Calculated properties

We ran HSE06+D3(BJ) on InGaO3 (Cmc21) (+1.5% uniaxial strain along [100]) and found that its lowest zone-center optical phonon frequency (negative if imaginary) is 76.92 1/cm.